Simulation summary

With DFT (r2SCAN), we obtain for a Sc_Zr center in BIr6Zr2 [P4/mmm, no. 123] (substitution level 1/8) a substitutional energy of 0.08 eV.

Calculations on In substituting for Pd in Zr3PtPd2Zn3 [P31m] (1 in 6) with DFT (LDA) (remark: doubtful: it includes the strain energy of another functional's geometry) yield a substitutional energy of 1.21 eV.

With DFT (r2SCAN), we obtain for an I_Cl center (site 1 of 2) in Ag2Cl6PbSn [R3, no. 146] (substitution level 1/24) a substitutional energy of 0.73 eV.

Calculations on a Sn_Ga center in C2GaV3 [P6_3/mmc, no. 194] (substitution level 1/8) with hybrid DFT (HSE06) (remark: doubtful: it includes the strain energy of another functional's geometry) yield a substitutional energy of 0.97 eV.

Calculations on Au substituting for Si in B20 CoSi [P213] (1 in 16) with DFT (r2SCAN) yield a substitutional energy of 3.05 eV.

With DFT (r2SCAN), we obtain for an Au_Pd center (site 1 of 2) in D022 NbPd3 [I4/mmm, no. 139] (substitution level 1/27) a substitutional energy of 0.36 eV.

With DFT (r2SCAN), we obtain for Sb substituting for Zn in ZnIn3AsTe4 [P1] (1 in 4) a substitutional energy of 2.62 eV.

With rVV10, we obtain for a Rh_Pt center (site 1 of 2) in Pt2S8SnTi [P2/m, no. 10] (substitution level 1/4) a substitutional energy of 0.18 eV.

Calculations on Bi substituting for Si in HfPtSi [Pnma] (1 in 8) with PET-OMat-S (machine-learned potential) yield a substitutional energy of 3.21 eV.

Calculations on Se substituting for Hg in cinnabar (HgS) [P3221] (1 in 12) with r2SCAN+rVV10 yield a substitutional energy of 1.80 eV.

Calculations on a Ti_Ta center in GaMn2Ta [P4/mmm, no. 123] (substitution level 1/8) with DFT (PBEsol) yield a substitutional energy of -0.40 eV.

With DFT (PBEsol), we obtain for Ge substituting for Al in WAlO4 [C2/m] (1 in 6) a substitutional energy of 4.07 eV.

With DFT (r2SCAN), we obtain for a Sn_P center (next to 4 Al) in Al5GaN3P3 [P3m1, no. 156] (substitution level 1/12) (remark: doubtful) a substitutional energy of 3.62 eV.

Calculations on a Sb_S center in arsenic(II) sulfide [C2/m, no. 12] (substitution level 1/24) with DFT (LDA) (remark: doubtful: it includes the strain energy of another functional's geometry) yield a substitutional energy of 0.53 eV.

With DFT (LDA), we obtain for a Ni_Cu center in CsCu4S3 [P4/mmm, no. 123] (substitution level 1/16) (remark: doubtful: it includes the strain energy of another functional's geometry) a substitutional energy of 0.07 eV.

Calculations on a Te_Cl center in Cl2SiSr3 [C2/m, no. 12] (substitution level 1/10) with SCAN+rVV10 (remark: doubtful: it includes the strain energy of another functional's geometry) yield a substitutional energy of 0.97 eV.